{"compound": "Al-doped monoclinic ZrO₂ (P21/c) with Al on 6.25% of cation sites and charge-compensating vacancies on 1.56% of O sites", "system": "lattice-matched to the polar phase's (001) plane under -1% biaxial strain, own minimum-energy orientation, cation disorder from a single Zr₃₀Al₂O₆₃ SQS", "method": "r²SCAN", "remark": "not checked against measurements", "relative energy (polar Pca2_1 film = 0) [meV per formula unit]": -31.6}